DFT results

Q: What does vdW-DF2 give for phenol adsorbed on bare cubic TaN(100), distorted (molecularly adsorbed at 0.65 per nm²) (remark: the same calculation in r2SCAN+rVV10 missed its lab check; the thin slab distorts; the surface is metastable, as it has a lower form)?
A: The adsorption energy (negative if bound) is -0.89 eV.